Calculated properties

We ran r²SCAN on HSE06 geometries on a substitutional Au dopant complexed with a substitutional B dopant (Au_Si–B_Si) in diamond cubic Si (charge +1, spin 1/2, about C3v symmetry, nucleus: Au with 1 B at 2.23 Å and 3 Si at 2.51 Å, part of the defect, 2.23 Å from the atom with the most spin) (remark: transition-metal guests' couplings missed their lab check; sensitive to the k-mesh) and found that its ¹⁹⁷Au Fermi contact term a_iso is 74.9 MHz and its ¹⁹⁷Au anisotropic hyperfine coupling b (A_∥ = a + 2b) is 15.3 MHz.